We ran hybrid DFT (HSE06) on an ordered Mg<sub>0.2</sub>Hg<sub>0.8</sub>S<sub>0.2</sub>Te<sub>0.8</sub>(1 0 0) slab (space group I-4m2) (6.8-Å-thick slab) and found that its mean distance to the nearest neighbour is 2.706 Å, its distance between the film's outermost nuclei is 5.073 Å and its shortest distance between two atoms is 2.521 Å.
When the (010) surface of Zr2AlSi2 (space group C2/c) (10.4 Å film) is calculated with DFT (r2SCAN), the mean distance to the nearest neighbour is 2.569 Å, the distance between the film's outermost nuclei is 9.194 Å and the shortest distance between two atoms is 2.386 Å.
We ran hybrid DFT (HSE06) on a Hf1 S3 Se1 Sn1(1 1 0) slab (space group Imm2) (5.2-Å-thick slab) and found that its mean distance to the nearest neighbour is 2.415 Å, its distance between the film's outermost nuclei is 3.790 Å and its shortest distance between two atoms is 2.369 Å.
When the (010) surface of Cs2BaCd2Se4 (space group C2/m) (8.9 Å film) is calculated with hybrid DFT (HSE06), the mean distance to the nearest neighbour is 2.840 Å, the distance between the film's outermost nuclei is 6.946 Å and the shortest distance between two atoms is 2.458 Å.
We ran DFT (r2SCAN) on an ordered InAs<sub>0.4</sub>Sb<sub>0.6</sub>(0 1 0) slab (space group Imm2) (11.2-Å-thick slab) and found that its mean distance to the nearest neighbour is 2.703 Å, its distance between the film's outermost nuclei is 9.587 Å and its shortest distance between two atoms is 2.625 Å.
When an In1 Ir1 O4(0 0 1) slab (space group P2/c) (10.6-Å-thick slab) is calculated with DFT (r2SCAN), the mean distance to the nearest neighbour is 1.943 Å, the distance between the film's outermost nuclei is 9.746 Å and the shortest distance between two atoms is 1.808 Å.
We ran DFT-PBEsol on the (010) surface of Cs2TiF4Cl2 (space group C2/m) (3.4 Å film) and found that its mean distance to the nearest neighbour is 2.238 Å, its distance between the film's outermost nuclei is 2.524 Å and its shortest distance between two atoms is 1.863 Å.
When a Mo1 Nb2 W8(1 0 0) slab (space group C2/m) (15.6-Å-thick slab) is calculated with DFT (r2SCAN), the mean distance to the nearest neighbour is 2.711 Å, the distance between the film's outermost nuclei is 14.73 Å and the shortest distance between two atoms is 2.683 Å.
When an O1 Sr2 Te1(1 1 0) slab (space group Cmcm) (12.2-Å-thick slab) is calculated with hybrid DFT (HSE06), the mean distance to the nearest neighbour is 2.527 Å, the distance between the film's outermost nuclei is 11.34 Å and the shortest distance between two atoms is 2.217 Å.
We ran DFT (r2SCAN) on the (100) surface of Ta2VO6 (space group P42/mnm) (7.1 Å film) (remark: not the ground state) and found that its mean distance to the nearest neighbour is 1.921 Å, its distance between the film's outermost nuclei is 6.791 Å and its shortest distance between two atoms is 1.843 Å.
We ran DFT (r2SCAN) on a Hf1 Ir1 Mo1 Zr1(1 1 0) slab (space group F-43m) (11.5-Å-thick slab) and found that its mean distance to the nearest neighbour is 2.780 Å, its distance between the film's outermost nuclei is 9.308 Å and its shortest distance between two atoms is 2.701 Å.
We ran hybrid DFT (HSE06) on an ordered Mg<sub>0.5</sub>Cd<sub>0.5</sub>S<sub>0.5</sub>Se<sub>0.5</sub>(0 1 0) slab (space group Cm) (4.2-Å-thick slab) and found that its mean distance to the nearest neighbour is 2.428 Å, its distance between the film's outermost nuclei is 2.776 Å and its shortest distance between two atoms is 2.368 Å.
When a ferrous pyrophosphate(0 1 0) slab (space group C2/m) (8.0-Å-thick slab) is calculated with DFT (r2SCAN), the mean distance to the nearest neighbour is 1.604 Å, the distance between the film's outermost nuclei is 6.734 Å and the shortest distance between two atoms is 1.501 Å.
When a calcium iridate(0 0 1) slab (space group Pnma) (7.9-Å-thick slab) is calculated with DFT (r2SCAN), the mean distance to the nearest neighbour is 2.027 Å, the distance between the film's outermost nuclei is 7.373 Å and the shortest distance between two atoms is 1.891 Å.
When the (010) surface of TiMoTaC3 (space group C2/m) (4.6 Å film) is calculated with DFT (r2SCAN), the mean distance to the nearest neighbour is 2.129 Å, the distance between the film's outermost nuclei is 3.125 Å and the shortest distance between two atoms is 2.056 Å.
When the (101) surface of Ti5RhCo4 (space group P4/mmm) (11.5 Å film) is calculated with DFT-PBEsol, the mean distance to the nearest neighbour is 2.463 Å, the distance between the film's outermost nuclei is 10.79 Å and the shortest distance between two atoms is 2.343 Å.
When an Ag2 As1 S3(0 1 0) slab (space group Imm2) (11.4-Å-thick slab) is calculated with DFT (r2SCAN), the mean distance to the nearest neighbour is 2.335 Å, the distance between the film's outermost nuclei is 9.397 Å and the shortest distance between two atoms is 2.190 Å.
When a Bi1 Cu1 Pd1 Se3(0 0 1) slab (space group P2<sub>1</sub>2<sub>1</sub>2<sub>1</sub>) (6.7-Å-thick slab) is calculated with hybrid DFT (HSE06), the mean distance to the nearest neighbour is 2.438 Å, the distance between the film's outermost nuclei is 4.648 Å and the shortest distance between two atoms is 2.342 Å.
When an In2 Mg1(10-10) slab (space group P-62m) (4.8-Å-thick slab) is calculated with DFT (r2SCAN), the mean distance to the nearest neighbour is 3.059 Å, the distance between the film's outermost nuclei is 3.500 Å and the shortest distance between two atoms is 3.027 Å.
We ran hybrid DFT (HSE06) on a Ba1 Br2 Hg1 O2 Pb1(0 1 0) slab (space group Cm) (4.1-Å-thick slab) and found that its mean distance to the nearest neighbour is 2.386 Å, its distance between the film's outermost nuclei is 2.985 Å and its shortest distance between two atoms is 1.970 Å.
When the (11-20) surface of TiCrAlC (space group P-6m2) (4.4 Å film) is calculated with DFT (r2SCAN), the mean distance to the nearest neighbour is 2.119 Å, the distance between the film's outermost nuclei is 2.979 Å and the shortest distance between two atoms is 1.898 Å.
We ran hybrid DFT (HSE06) on the (11-20) surface of RaCd2P2 (space group P-3m1) (6.6 Å film) and found that its mean distance to the nearest neighbour is 2.732 Å, its distance between the film's outermost nuclei is 4.800 Å and its shortest distance between two atoms is 2.588 Å.
We ran DFT-PBEsol on the (10-10) surface of V3Cr3Ge2 (space group R32) (3.8 Å film) and found that its mean distance to the nearest neighbour is 2.306 Å, its distance between the film's outermost nuclei is 2.537 Å and its shortest distance between two atoms is 2.155 Å.
We ran DFT (r2SCAN) on the (101) surface of CrRh2 (space group I4/mmm) (12.9 Å film) and found that its mean distance to the nearest neighbour is 2.480 Å, its distance between the film's outermost nuclei is 11.96 Å and its shortest distance between two atoms is 2.438 Å.
When an Al2 C1 Ta3(0 0 1) slab (space group P4<sub>1</sub>32) (7.0-Å-thick slab) is calculated with DFT (r2SCAN), the mean distance to the nearest neighbour is 2.264 Å, the distance between the film's outermost nuclei is 6.120 Å and the shortest distance between two atoms is 1.979 Å.
We ran DFT-PBEsol on a slab model of the (110) surface of ordered In<sub>0.5</sub>Ga<sub>0.5</sub>As (thickness of about 8 Å, with substitution of the outermost As by P) and found that its mean distance to the nearest neighbour is 2.426 Å, its height between the outermost atoms is 6.632 Å and its distance from a replaced site to the nearest atom of the rest of the film is 2.342 Å.
When the (100) surface of Na4LiI5 (space group Immm) (4.4 Å film) is calculated with hybrid DFT (HSE06), the mean distance to the nearest neighbour is 2.907 Å, the distance between the film's outermost nuclei is 2.566 Å and the shortest distance between two atoms is 2.678 Å.
We ran DFT-PBEsol on a Bi2 La1 Sb2(1 1 0) slab (space group Cmcm) (8.8-Å-thick slab) and found that its mean distance to the nearest neighbour is 3.099 Å, its distance between the film's outermost nuclei is 8.231 Å and its shortest distance between two atoms is 3.008 Å.
When the (11-20) surface of SrCuAs (space group P-6m2) (10.4 Å film) is calculated with DFT (r2SCAN), the mean distance to the nearest neighbour is 2.591 Å, the distance between the film's outermost nuclei is 8.482 Å and the shortest distance between two atoms is 2.302 Å.
We ran DFT (r2SCAN) on an Al6 Co5 Fe1(0 1 0) slab (space group Cmmm) (18.0-Å-thick slab) and found that its mean distance to the nearest neighbour is 2.426 Å, its distance between the film's outermost nuclei is 16.09 Å and its shortest distance between two atoms is 2.388 Å.
We ran DFT-PBEsol on a (100) film of YZrAs (about 8 Å thick (on the ordered crystal's own axes), with Er for the outermost Y) and found that its mean distance to the nearest neighbour is 2.844 Å, its height between the outermost atoms is 6.295 Å and its distance from a replaced site to the nearest atom of the rest of the film is 2.960 Å.
When a Mg1 Pd4 Sn2 Y1(10-10) slab (space group R-3m) (5.3-Å-thick slab) is calculated with DFT (r2SCAN), the mean distance to the nearest neighbour is 2.688 Å, the distance between the film's outermost nuclei is 3.794 Å and the shortest distance between two atoms is 2.619 Å.